When an O atom (bonded to 2 Ga and 1 Zn; 2.74 Å from the defect) at an O vacancy (charge 0; the missing O was bonded to 2 Ga and 1 Zn; nearest metals Zn at 1.3 Å, Ga at 1.6 Å, Ga at 1.7 Å, Ga at 3.5 Å and In at 3.8 Å) in amorphous InGaZnO4 of low density (4.75 g/cm³) is calculated with r2SCAN (remark: such values missed their lab check; a learned potential made the glass), the C_Q(¹⁷O) is 4.95 MHz and the EFG asymmetry parameter η is 0.26.